{"compound": "RhPtAl2", "space_group": "P4/mmm", "method": "LDA", "density of states within about 0.2 eV of the Fermi energy [states/eV per atom]": 0.393, "mean carrier speed at the Fermi energy [10⁵ m/s]": 5.989}
{"compound": "B1 ZrN", "system": "pressurized to 5 GPa", "method": "PBEsol", "density of states within about 0.2 eV of the Fermi energy [states/eV per atom]": 0.317, "mean carrier speed at the Fermi energy [10⁵ m/s]": 10.58, "polycrystalline shear modulus in the Voigt-Reuss-Hill approximation [GPa]": 164.9, "isotropic Young's modulus in the Voigt–Reuss–Hill (VRH) scheme [GPa]": 416.3, "elastic constant C11 [GPa]": 632.7, "elastic constant C12 [GPa]": 121.0, "measured": "ZrN (Fm-3m) at ambient pressure: shear modulus = 160 GPa; ZrN (fcc, Fm-3m) at ambient pressure: Young's modulus = 510 GPa; ZrN (rock salt, Fm-3m) at ambient pressure: C11 = 471 GPa, C12 = 88 GPa"}
{"compound": "MoAs", "space_group": "I41md", "method": "LDA", "density of states within about 0.2 eV of the Fermi energy [states/eV per atom]": 0.701, "mean carrier speed at the Fermi energy [10⁵ m/s]": 3.424}
{"compound": "W3Ta", "space_group": "P42/mmc", "system": "at the lattice parameters of W3Mo", "method": "PBE", "density of states within about 0.2 eV of the Fermi energy [states/eV per atom]": 0.625}
{"compound": "Sc2BC2", "space_group": "I4/mmm", "method": "PBEsol", "density of states within about 0.2 eV of the Fermi energy [states/eV per atom]": 0.366, "intraband plasma frequency ωp (isotropic average) [eV]": 3.975, "unscreened plasma energy in the basal plane [eV]": 3.091, "intraband plasma frequency ωp (E ∥ c) [eV]": 5.320, "bulk resistivity × MFP, directional mean [10⁻¹⁶ Ω m²]": 14.77, "in-plane ρ0 × λ (⊥ c) [10⁻¹⁶ Ω m²]": 19.08}
{"compound": "AuCu3-type ScGa3", "method": "WC", "density of states within about 0.2 eV of the Fermi energy [states/eV per atom]": 0.411}
{"compound": "body-centered cubic V", "method": "r2SCAN", "density of states within about 0.2 eV of the Fermi energy [states/eV per atom]": 1.657, "mean carrier speed at the Fermi energy [10⁵ m/s]": 4.142, "intraband plasma frequency ωp (isotropic average) [eV]": 8.216, "bulk resistivity × MFP, directional mean [10⁻¹⁶ Ω m²]": 3.531, "measured": "plasma energy = 5.29 eV (from infrared Drude fit, optical)"}
{"compound": "TaMoN2", "space_group": "P-6m2", "system": "at the lattice parameters of VMoN2", "method": "r2SCAN", "density of states within about 0.2 eV of the Fermi energy [states/eV per atom]": 0.328}
{"compound": "delta′-NbN", "system": "biaxial ε∥ = +1.2%, (0001) plane", "method": "revPBE", "density of states within about 0.2 eV of the Fermi energy [states/eV per atom]": 0.213, "mean carrier speed at the Fermi energy [10⁵ m/s]": 4.802}
{"compound": "Ni2Ga3", "space_group": "P-3m1", "system": "biaxial ε∥ = +2%, (0001) plane", "method": "PBEsol", "density of states within about 0.2 eV of the Fermi energy [states/eV per atom]": 0.299, "intraband plasma frequency ωp (isotropic average) [eV]": 5.366, "unscreened plasma energy in the basal plane [eV]": 5.746, "intraband plasma frequency ωp (E ∥ c) [eV]": 4.512, "bulk resistivity × MFP, directional mean [10⁻¹⁶ Ω m²]": 13.12, "in-plane ρ0 × λ (⊥ c) [10⁻¹⁶ Ω m²]": 11.56}
{"compound": "TiWC", "space_group": "P3m1", "method": "WC", "density of states within about 0.2 eV of the Fermi energy [states/eV per atom]": 0.343, "mean carrier speed at the Fermi energy [10⁵ m/s]": 2.193}
{"compound": "ZrNb2C", "space_group": "P63/mmc", "method": "MS2", "density of states within about 0.2 eV of the Fermi energy [states/eV per atom]": 0.969}
{"compound": "PtNiSi4", "space_group": "R-3m", "system": "on the lattice of CoNiSi4", "method": "r2SCAN", "density of states within about 0.2 eV of the Fermi energy [states/eV per atom]": 0.264}
{"compound": "B2 MgLa", "method": "PBE", "density of states within about 0.2 eV of the Fermi energy [states/eV per atom]": 1.015, "mean carrier speed at the Fermi energy [10⁵ m/s]": 3.729, "intraband plasma frequency ωp (isotropic average) [eV]": 3.825, "bulk resistivity × MFP, directional mean [10⁻¹⁶ Ω m²]": 14.33}
{"compound": "Na", "space_group": "Fm-3m", "method": "r2SCAN", "density of states within about 0.2 eV of the Fermi energy [states/eV per atom]": 0.447, "mean carrier speed at the Fermi energy [10⁵ m/s]": 11.08, "intraband plasma frequency ωp (isotropic average) [eV]": 6.109, "bulk resistivity × MFP, directional mean [10⁻¹⁶ Ω m²]": 14.31, "energy relative to bcc [meV per atom]": -4.02, "measured": "Na (bcc, Im-3m): plasma energy = 5.71 eV (optical)"}
{"compound": "hcp Zn", "space_group": "P63/mmc", "method": "PBE", "density of states within about 0.2 eV of the Fermi energy [states/eV per atom]": 0.199, "mean carrier speed at the Fermi energy [10⁵ m/s]": 13.88}
{"compound": "NbC", "space_group": "P63/mmc", "method": "PBE", "density of states within about 0.2 eV of the Fermi energy [states/eV per atom]": 0.481}
{"compound": "Ti2RuMo", "space_group": "P4/mmm", "method": "TPSS", "density of states within about 0.2 eV of the Fermi energy [states/eV per atom]": 0.742, "mean carrier speed at the Fermi energy [10⁵ m/s]": 5.204}
{"compound": "Au2Bi", "space_group": "Fd-3m", "method": "PBEsol", "density of states within about 0.2 eV of the Fermi energy [states/eV per atom]": 0.224}
{"compound": "ScAgSn", "space_group": "F-43m", "method": "r2SCAN", "density of states within about 0.2 eV of the Fermi energy [states/eV per atom]": 0.121}
{"compound": "fluorite-type ScH2", "space_group": "Fm-3m", "method": "WC", "density of states within about 0.2 eV of the Fermi energy [states/eV per atom]": 0.235, "mean carrier speed at the Fermi energy [10⁵ m/s]": 5.618}
{"compound": "fcc Pt", "system": "-0.8% uniaxial strain parallel to [110]", "method": "PW91", "density of states within about 0.2 eV of the Fermi energy [states/eV per atom]": 1.903, "mean carrier speed at the Fermi energy [10⁵ m/s]": 4.023, "strain energy Es [meV per atom]": 0.443, "uniaxial tensile stress (negative in compression) [GPa]": -1.396}
{"compound": "rock-salt ScAs", "space_group": "Fm-3m", "method": "PBEsol", "density of states within about 0.2 eV of the Fermi energy [states/eV per atom]": 0.138, "polycrystalline shear modulus in the Voigt-Reuss-Hill approximation [GPa]": 58.33, "isotropic Young's modulus in the Voigt–Reuss–Hill (VRH) scheme [GPa]": 144.8, "elastic constant C11 [GPa]": 215.2, "elastic constant C12 [GPa]": 32.06, "elastic constant C44 [GPa]": 42.79}
{"compound": "RuNbN2", "space_group": "P-3m1", "method": "PBE", "density of states within about 0.2 eV of the Fermi energy [states/eV per atom]": 0.581}
{"compound": "LaIn3", "space_group": "Pm-3m", "system": "+1.5% uniaxial strain parallel to [110]", "method": "revPBE", "density of states within about 0.2 eV of the Fermi energy [states/eV per atom]": 0.529}
{"compound": "TiTaCu2", "space_group": "P-6m2", "method": "r2SCAN", "density of states within about 0.2 eV of the Fermi energy [states/eV per atom]": 0.959, "mean carrier speed at the Fermi energy [10⁵ m/s]": 2.809, "intraband plasma frequency ωp (isotropic average) [eV]": 4.523, "unscreened plasma energy in the basal plane [eV]": 4.361, "intraband plasma frequency ωp (E ∥ c) [eV]": 4.830, "bulk resistivity × MFP, directional mean [10⁻¹⁶ Ω m²]": 9.258}
{"compound": "Li2AuSn", "space_group": "F-43m", "system": "pressurized to 4 GPa", "method": "TPSS", "density of states within about 0.2 eV of the Fermi energy [states/eV per atom]": 0.240, "mean carrier speed at the Fermi energy [10⁵ m/s]": 10.97}
{"compound": "WRe", "space_group": "Pm-3m", "method": "PBE", "density of states within about 0.2 eV of the Fermi energy [states/eV per atom]": 0.861}
{"compound": "Ti2NbCN2", "space_group": "I4mm", "system": "on the lattice of Ti2VCN2", "method": "PBE+rVV10L", "density of states within about 0.2 eV of the Fermi energy [states/eV per atom]": 0.295}
{"compound": "B2 PdCu", "space_group": "Pm-3m", "system": "-2% uniaxial strain parallel to [110]", "method": "r2SCAN", "remark": "doubtful", "density of states within about 0.2 eV of the Fermi energy [states/eV per atom]": 0.581}
{"compound": "hcp Li", "space_group": "P63/mmc", "method": "r2SCAN+D3(BJ)", "density of states within about 0.2 eV of the Fermi energy [states/eV per atom]": 0.450, "mean carrier speed at the Fermi energy [10⁵ m/s]": 8.403}
{"compound": "GaInSb2", "space_group": "C222", "method": "MS2", "density of states within about 0.2 eV of the Fermi energy [states/eV per atom]": 0.375, "mean carrier speed at the Fermi energy [10⁵ m/s]": 11.01}